- 4H-SiC, Y substituting for Si (YSi), 4H polytype, quasi-cubic (k) Si site, neutral, 1 unpaired electron: DFT-HSE06 (remark: rough, as its electronic state depends on the k-points) Y–C distance to the 2 nearest C neighbors 2.19 Å, Y–C bond-stretching force constant (2 nearest C neighbours) 11.8 eV/Å², separation between yttrium and its 3rd closest neighbouring carbon atom 2.21 Å, Y–C bond-stretching force constant k (3rd closest C atom) 10.7 eV/Å², distance between Y and its 4th closest C neighbour 2.24 Å, bond-stretching force constant k between Y and its 4th closest C atom 10.1 eV/Å²